the (110) surface of α-PbO2-type (Pbcn) GeO2 (in H2O at Δμ = -1.5 eV (reference: free H2O molecule at 0 K), lowest-γ termination found) was studied in r²SCAN+rVV10 (remark: this method missed its lab check), where its γ_surf equals 1.15 J m-2.